At the r2SCAN level, TlMgSc [P63/mmc, hexagonal] shows a bulk modulus of 63 GPa.

At the r2SCAN level, GaIrEu2 [Amm2, orthorhombic] shows a bulk modulus of 49 GPa.

According to r2SCAN, Heusler SnZrCo2 [Fm-3m, cubic] has a bulk modulus of 162 GPa.

At the r2SCAN+rVV10 level, BaMnB2O6 [R-3, rhombohedral] shows a bulk modulus of 120 GPa.

According to PBE, EuSiO3 [Pm-3m, cubic] has a bulk modulus of 176 GPa.

At the r2SCAN level, CrTiSc2C4 [Immm, orthorhombic] shows a bulk modulus of 194 GPa.

At the r2SCAN level, CoNiTe2 [P-3m1, trigonal] (no spin) shows a bulk modulus of 112 GPa.

According to r2SCAN, PaCl4 [I41/amd, tetragonal] has a bulk modulus of 36 GPa.

According to r2SCAN+rVV10, Zn7Cs4Te5O24 [P312, trigonal] has a bulk modulus of 56 GPa.

According to r2SCAN, Ga6Pt7Y4 [Im-3m, cubic] has a bulk modulus of 137 GPa.

According to PBE, Ir2ErSi [I41/amd, tetragonal] (no spin) has a bulk modulus of 179 GPa.

At the r2SCAN+U level, beta-VO5P shows a bulk modulus of 51 GPa.

At the PBE level, PbIr3RhB4 [P-1, triclinic] shows a bulk modulus of 212 GPa.

At the r2SCAN level, Ni4CoB5 [Cmcm, orthorhombic] shows a bulk modulus of 287 GPa.

According to r2SCAN, ZnAu2Y2 [Immm, orthorhombic] has a bulk modulus of 91 GPa.

According to r2SCAN, Li2Si3C3 [P3m1, trigonal] has a bulk modulus of 66 GPa.

At the r2SCAN level, SnLi2O3 [C2/m, monoclinic] shows a bulk modulus of 99 GPa.

At the r2SCAN+rVV10 level, Tl2SeO4 [P-3m1, trigonal] shows a bulk modulus of 33 GPa.

According to r2SCAN, PaO2H [Fm-3m, cubic] has a bulk modulus of 256 GPa.

At the r2SCAN level, LaAgBiSb [P4/nmm] shows a bulk modulus of 60 GPa.

At the r2SCAN level, Ta3Ti3Si2B [P-62m, hexagonal] (no spin) shows a bulk modulus of 187 GPa.

At the r2SCAN level, PtAu7In2 [Pm] shows a bulk modulus of 144 GPa.

At the r2SCAN level, Li4SiO4 [I-42m] shows a bulk modulus of 86 GPa.

According to PBE, Zn3NiLa2 [Cm, monoclinic] has a bulk modulus of 59 GPa.

At the PBE level, AlNi5Si2 [Pbam, orthorhombic] shows a bulk modulus of 190 GPa.

At the PBE level, CuTi3 [P4/mmm, tetragonal] shows a bulk modulus of 119 GPa.

At the PBE level, BeCrB [P-62m, hexagonal] shows a bulk modulus of 244 GPa.

At the r2SCAN level, NbBC [Cmcm, orthorhombic] shows a bulk modulus of 288 GPa.

At the r2SCAN level, Zn3Rh2Na [P6/mmm, hexagonal] shows a bulk modulus of 93 GPa.

At the r2SCAN+rVV10 level, AuTlS [Pnma, orthorhombic] shows a bulk modulus of 29 GPa.

At the PBE level, orthorhombic SnTi3 (no spin) shows a bulk modulus of 114 GPa.

According to PBE, K2NaAuTe2 [Ibam] has a bulk modulus of 14 GPa.